r²SCAN predicts that Al6Rh5Ru in Immm has an optical absorption per unit volume of a small spherical particle in water between 400 and 700 nm of 16 μm²/μm³ and an optical absorption per unit volume of a small spherical particle in water between 700 and 1350 nm of 6.1 μm²/μm³.
r²SCAN predicts that Cr2Sc2Ba3As2O5 in I4/mmm has an As 4s orbital occupancy per atom of 1.7, a barycentre of the filled part of the As 4s band referenced to the Fermi energy of -10.63 eV, an As 4p orbital occupancy per atom of 4.2, a barycentre of the filled part of the As 4p band referenced to the Fermi energy of -2.64 eV, an O 2p orbital occupancy per atom of 5.1 and a barycentre of the filled part of the O 2p band referenced to the Fermi energy of -3.57 eV.